First-principles data

crystal & case & functional & remark & common logarithm of k$_{des}$ in s⁻¹ for the molecularly adsorbed species leaving intact at 150 °C \\
\hline
methyl-terminated amorphous SiO$_{2}$ with residual OH (2.8 Si-CH$_{3}$ and 1.4 OH per nm²), a model of SiOCH & Si3H8 adsorbed, 1.45 nm² of surface per supercell & transition-state theory on r2SCAN+rVV10 & not checked against measurements; one patch of a glass that a learned potential made; the slab may have a lower form & 12.3 \\